DFT results

| compound | symmetry | system | functional | remark | result |
|---|---|---|---|---|---|
| indium phosphide (InP) | - | Li at the In position (Li_{In}), charge -2, Td symmetry, local vibrational mode: the 3rd highest of 3, 3-fold degenerate, in a phonon gap | RPBE at r2SCAN's lattice | its lab check passed, but had no case like this | harmonic frequency calculated in the 64-atom host supercell with one k-point 224 cm^-1 |
| atomic B on a single ZrS₂ sheet (1T polytype, isolated adatom) | - | - | HSE06//r2SCAN+rVV10 | the same calculation in r2SCAN+rVV10 missed its lab check on barriers; the program warned about an electronic state; may depend on the cell and k-mesh | adatom migration barrier for hopping in the most favourable direction 0.467 eV |
| SiH₂I₂* → SiH₂I* + I* step on Si-terminated TaSi₂(10-12) at a CH₃ precoverage of 7.9 nm⁻² | - | periodic surface cell of 1.53 square nanometres | rev-vdW-DF2 | not checked against measurements; the surface itself rearranges; an adsorbed state may be short-lived; it may split as it lands; the layer rearranges into a higher form than its reference, and a lower one may exist; the layer has a lower arrangement that the search missed | reaction energy at infinite separation of the adsorbed species -0.59 eV |
| amorphous indium gallium oxide with an atomic In:Ga ratio of 1:1 | - | O atom (bonded to 2 In and 1 Ga; 3.06 Å from the defect) at an O vacancy with one H 3.7 Å away (charge -1; as H on metal; the missing O was bonded to 1 In and 2 Ga; the metals nearest to the vacant site are In at 1.5 Å, In at 2.0 Å, In at 2.4 Å, In at 3.3 Å and Ga at 3.3 Å) | HSE06 on r2SCAN geometries | such values missed their lab check; a learned potential made the glass; it may ionize in a larger cell; metals trap two of the electrons, and in HSE06 such forms are almost never as stable as charge +1 | ¹⁷O quadrupolar coupling constant C_Q 5.44 MHz |
| hydroxylated bixbyite In₂O₃(111) surface with a bridging OH density of 3.4 nm⁻² | - | reaction O-H* + InMe2Cl → O-InMeCl* + CH4 (first ligand exchange), 1.78 nm² simulation cell | r2SCAN+rVV10 | - | zero-point vibrational contribution to the activation energy out of the adsorbed precursor state -0.14 eV; ΔZPE of the transition state relative to the separated reactants -0.07 eV; zero-point energy correction to the adsorption energy before reaction 0.07 eV; zero-point vibrational contribution to the energy of reaction, from isolated reactants to isolated products 0.02 eV |
| β-Si₃N₄(0001) with surface densities of 6.0 nm⁻² for NH₂ and 6.0 nm⁻² for NH | - | loss peak (mostly the N-H stretch of weakly hydrogen-bonded NH bonded to two Si) in the infrared difference spectrum (after less before, reacting groups only, field normal to the surface, 20 cm-1 line width) of the step Ru(dmbd)(CO)3 → Ru(dmbd)(CO)2* + CO (dmbd = 2,3-dimethylbutadiene), slab model with a cell area of 1.5 nm² | r2SCAN+rVV10 | not checked against measurements; the product may have lower forms | infrared (IR) absorption intensity lost per simulation cell, as for one line of the same height 21 km/mol |
| near-interface interstitial H atom in the pseudomorphic In₀.₅Ga₀.₅P-on-GaAs(001) stack | - | depth 7.1 Å in GaAs from interface 1, 1 As + 1 Ga neighbours for q = +1, 1 Ga for q = -1 | HSE06 | one site in one model; this method missed its lab check; includes rebonding | mass-weighted displacement ΔQ between charge states +1 and -1 9.8 amu^½ Å |
| monoclinic hafnium oxide | P2₁/c, No. 14 | Mg at the Hf position (Mg_{Hf}), charge state +1, 1 unpaired electron, free-carrier scattering neglected, defect concentration 1×10²⁰ cm⁻³, directionally averaged | HSE06 (partly with r2SCAN force constants) + T-matrix and Boltzmann transport | the same calculation in r2SCAN missed its lab check on dopants that give free carriers; the defect's scattering is probably a little low; leaves out scattering by the defect's spin or reorientation; the host's anharmonic force constants fit less well than usual | lattice thermal conductivity reduction at room temperature 30 %; thermal resistivity increment ΔW (300 K) 33 m K/kW |
| hafnon (hafnium silicate) | - | Co at the Hf position (Co_{Hf}), spin magnetic moments of 4 and 3 μB in charge states -1 and -2, respectively | r2SCAN | this method missed its lab check | (-1/-2) defect level above the top of the valence band 2.14 eV; (-1/-2) defect level below the bottom of the conduction band 3.86 eV |
| 4H-SiC(11-20) + 7.5 HF/nm² (adsorbed on the bare surface) | - | in-plane supercell area: 1.07 nm2 | HSE06//r2SCAN+rVV10 | r2SCAN+rVV10 missed its lab check on level shifts | modification-induced vacuum level shift, measured against the potential deep inside the slab 0.52 eV |
| reaction of SiH₂F-SiH₃ with H₂O₂/HF in water (Si-Si bond oxidation, silicon cluster model) | - | one-step oxidation by 1 molar preassociated etchant with 3 added explicit waters | r2SCAN-D4/SMD//B3LYP-D4 | this method missed its lab check; the change with temperature is unreliable | base-10 logarithm of the per-bond Eyring rate in s⁻¹ at 80 °C and a pre-associated etchant concentration of 1 mol L⁻¹ 5.6 |
| fourth transition state in the aqueous cleavage of the In-O bond of In(OH)2(H2O)-OSi(OH)3 (a cluster model of a silicate of In) by HF2⁻ | - | 3 further explicit waters, etchant at 1 mol/L, a path on which the metal first binds the new group; at this point: In-O breaks | B3LYP-D4/C-PCM | - | In–O_LG distance (LG: leaving group) 3.124 Å; modulus of the imaginary frequency ωi 55 cm^-1 |
| (101)-oriented α-cristobalite SiO₂ with surface concentrations of 2.4 × 10¹⁴ OSi(CH3)3/cm² and 2.4 × 10¹⁴ OH/cm² | - | surface Si atom (bonded to H, O and 2 C, and to B of the adsorbate; 1.5 Å below the adsorbate-free surface's top heavy atom) beside reacted BH3 (turned into CH6B (with CH3 from the slab, on Si)), surface concentration Γ = 0.61 nm⁻² | r2SCAN ΔSCF on r2SCAN+rVV10 geometries | its lab check passed, but had no case like this; one of several forms of this termination; other products may be lower | Si 2p3/2 binding energy (referenced to the vacuum level of the adsorbate-free surface, calibrated to one measured line) 106.84 eV; Si 2p3/2 CLS relative to the substrate component -1.01 eV; initial-state contribution to the substrate-referenced silicon 2p3/2 binding-energy shift -0.55 eV; final-state (screening) contribution to the Si 2p3/2 binding energy shift from the substrate line -0.46 eV |
| Al-doped cubic ZnS (F-43m) with 6.25% of the Zn sites substituted (1.6×10²¹ cm⁻³) | - | non-SOC calculation, ordered array of neutral impurities, host at its undoped r2SCAN lattice constants | r2SCAN | not checked against measurements | number of conduction electrons per impurity atom 1 |
| amorphous In-Ga oxide (In:Ga = 3:1) | - | In atom (bonded to 5 O; 2.98 Å from the defect) at an O vacancy with one H 3.6 Å away (charge -1; as H on metal; the missing O was bonded to 3 In and 1 Ga; the metals nearest to the vacant site are Ga at 1.3 Å, In at 1.7 Å, In at 2.6 Å, In at 2.6 Å and In at 3.7 Å) | HSE06 on r2SCAN geometries | such values missed their lab check, which had only other elements; a learned potential made the glass; metals trap two of the electrons, and in HSE06 such forms are almost never as stable as charge +1 | ¹¹⁵In NQCC (C_Q) 392 MHz |
| Cu-Zn compound CuZn | Pm-3m, No. 221 | stretched along [111], otherwise unconstrained | r2SCAN | past the first instability in r2SCAN | ΔV/V0 at 5% tensile strain 2.8 %; ΔV/V0 at 7.5% tensile strain 4.2 %; ΔV/V0 at 10% tensile strain 5.5 %; ΔV/V0 at 12.5% tensile strain 6.9 %; ΔV/V0 at 15% tensile strain 8.0 %; ΔV/V0 at 17.5% tensile strain 9.2 % |